{"formula": "adsorption of Si₂Cl₆ on Ta-terminated θ-TaN(0001) (bare)", "case": "coverage 1.12 per nm², intact", "xc": "r²SCAN+rVV10", "remark": "the surface is metastable, as it has a lower form; at best metastable, as a reacted form is lower in r2SCAN+rVV10", "d_min(Cl_ads-Ta_surf) [Å]": 2.70, "largest adsorption-induced change in Si-Cl bond length [Å]": 0.035, "largest change in Si-Si bond length on adsorption [Å]": 0.002}